With MACE-MPA-0 (machine-learned potential), we obtain for Ti2RuNiSb2 in I-42d an average volume per atom of 18.4 Å3/atom. Calculations on NiAu6In2 in C2/m with SevenNet-l3i5 (machine-learned potential) yield an average volume per atom of 18.2 Å3/atom.